According to DFT (r2SCAN), Y3IrSn [No. 63] has a λ_dip (reflectance) of 420 nm and a R at the reflectance dip of 40 %. At the DFT (r2SCAN) level, Li2YTl [Fm-3m] shows a λ_dip (reflectance) of 580 nm and a R at the reflectance dip of 44 %. According to DFT (r2SCAN), Ti6CN [No. 163] has a λ_dip (reflectance) of 390 nm and a R at the reflectance dip of 43 %. At the DFT (r2SCAN) level, CaSn [No. 139] shows a λ_dip (reflectance) of 390 nm and a R at the reflectance dip of 45 %. At the DFT (r2SCAN) level, BaZn3 [P63/mmc] shows a λ_dip (reflectance) of 620 nm and a R at the reflectance dip of 49 %. At the DFT (r2SCAN) level, Y2ScRhAl3Si2 [No. 38] shows a λ_dip (reflectance) of 540 nm and a R at the reflectance dip of 47 %. At the DFT (r2SCAN) level, La2IrAg [P21/m] shows a λ_dip (reflectance) of 720 nm and a R at the reflectance dip of 46 %. According to DFT (r2SCAN), Y2Zn4GaAl3 [No. 115] has a λ_dip (reflectance) of 420 nm and a R at the reflectance dip of 54 %.